Computed values

Crystal & Symmetry & experiment & Functional & HSE06 refractive index & HSE06 birefringence \\
\hline
Nb2VO4 & Pnnm & - & HSE06, on the structure from r2SCAN+U, of the electrons alone, at long wavelengths & 3.068 & 1.167 \\
rhombohedral Cr₉O₁₄ & R32, no. 155 & - & HSE06, on the structure from r2SCAN+U, of the electrons alone, at long wavelengths & 2.261 & 0.042 \\
beta-MnO2 & P42/mnm & refractive index 2.4 (pyrolusite, at 589 nm) & HSE06, on the structure from r2SCAN+U, of the electrons alone, at long wavelengths & 2.916 & 0.204 \\
orthorhombic Cr₂O₃ & Pbca, no. 61 & Cr2O3 (R-3c): refractive index 2.5 (at 671 nm) & HSE06, on the structure from r2SCAN+U, of the electrons alone, at long wavelengths & 2.316 & 0.041 \\
hexagonal Li₂O₂ & P6₃/mmc, no. 194 & - & HSE06, on the structure from r2SCAN, of the electrons alone, at long wavelengths & 1.654 & 0.276 \\
delafossite CuFeO₂ & R3̄m, no. 166 & - & HSE06, on the structure from r2SCAN+U, of the electrons alone, at long wavelengths & 2.496 & 0.205 \\
monoclinic YTiO₃ & P2₁, no. 4 & - & HSE06, on the structure from r2SCAN+U, of the electrons alone, at long wavelengths & 2.445 & 0.613 \\